Calculated properties

TaVN (tantalum vanadium nitride) (space group No. 156) was studied in DFT-PBEsol, where its density of states within about 0.4 eV of the Fermi level equals 0.498 states/eV per atom. A neutral Ni-on-Au antisite (12-fold site) in Ni3Au4 (space group I4/mmm) (35-atom cell) was studied in DFT-PBEsol, where its density of states within about 0.4 eV of the Fermi level equals 1.208 states/eV per atom, its spin polarisation near the Fermi level equals -36.15 %, its net spin moment of the cell equals 6.113 μB and its largest spin moment on one atom equals 0.540 μB. Ag-site Cu in Mg13Ag2 intermetallic (space group No. 2) (site fraction 1/6) was studied in DFT (LDA), where its density of states within about 0.4 eV of the Fermi level equals 0.359 states/eV per atom. PtTe (platinum telluride) (space group No. 166) was studied in DFT (LDA), where its density of states within about 0.4 eV of the Fermi level equals 0.447 states/eV per atom. Within DFT (r2SCAN), Hf3Si2 (space group P4/mbm) is found to have a density of states within about 0.4 eV of the Fermi level of 0.617 states/eV per atom. MoPt9In2 intermetallic (space group No. 123) was studied in DFT-PBEsol, where its density of states within about 0.4 eV of the Fermi level equals 0.619 states/eV per atom. La-site Y (20-fold site) in La3Pt8Ni intermetallic (space group No. 166) (site fraction 1/12) was studied in SOGGA, where its density of states within about 0.4 eV of the Fermi level equals 0.696 states/eV per atom. Y substituting for Sc (6-fold site) in Sc4ZnN3 (space group P63/mmc) (12.5% Y) was studied in hybrid DFT (HSE06), where its density of states within about 0.4 eV of the Fermi level equals 0.286 states/eV per atom. Sr2Pt3PdSi4 (strontium platinum palladium silicide) (space group No. 115) was studied in optB88-vdW, where its density of states within about 0.4 eV of the Fermi level equals 0.462 states/eV per atom. Within optB88-vdW, BaMg11Zn intermetallic (space group No. 12) is found to have a density of states within about 0.4 eV of the Fermi level of 0.410 states/eV per atom. HfPd9Zn2 (space group P4/mmm) was studied in DFT (r2SCAN), where its density of states within about 0.4 eV of the Fermi level equals 0.758 states/eV per atom. A neutral Ru-on-Pt antisite defect in Ru2PtAg intermetallic (space group No. 8) (36-atom supercell) was studied in r²SCAN+D3(BJ), where its density of states within about 0.4 eV of the Fermi level equals 0.843 states/eV per atom.